Simulation summary

## amorphous InGaZnO4 of low density (5.53 g/cm³), O atom (neighbours Ga at 1.85 Å (which has 4 O), In at 2.11 Å (4 O), In at 2.12 Å (5 O); 3.86 Å from the defect) at an O vacancy holding one H (charge +1; as H on metal; the missing O was bonded to 2 In and 1 Ga; nearest metals In at 2.0 Å, In at 2.2 Å, Ga at 2.9 Å, Ga at 3.1 Å and Zn at 3.2 Å)
LAK ΔSCF on r2SCAN geometries results
remark: not checked against measurements; a learned potential made the glass; without the cell's charged background, about 0.2 eV higher per unit of positive charge
core-electron binding energy shift ΔCEBE of O 1s from the O mean in the defect-free film: 0.11 eV

## amorphous SiO2 with a surface OH density of 4.1 nm⁻², etch step (*O)SiF3 + CF4(g) → *OCF3 + SiF4(g) (CF4 breaking the last Si-O back bond; once the site has reacted with 2 HF), at the Si that starts bonded to F at 1.56, F at 1.57, F at 1.57 and O at 1.60 Å, whose 1.60 Å bond breaks, 1.45 nm² cell
transition-state theory on rev-vdW-DF2//r2SCAN+rVV10 results
remark: r2SCAN+rVV10 missed its lab check on barriers; one patch of a glass that a learned potential made; one site of one small amorphous model; the surface is metastable, as it has a lower form
log₁₀ of the barrier-crossing rate (s⁻¹ per free site) from the gas phase at 25 °C and 1 Torr: -40.9
log₁₀ of the barrier-crossing rate (s⁻¹ per free site) from the gas phase at 250 °C and 1 Torr: -22.6
log₁₀ of the barrier-crossing rate (s⁻¹ per free site) from the gas phase at 600 °C and 1 Torr: -12.7
log10(k/s⁻¹) for barrier crossing from the adsorbed state at 25 °C: -33.3
log10(k/s⁻¹) for barrier crossing from the adsorbed state at 250 °C: -14.0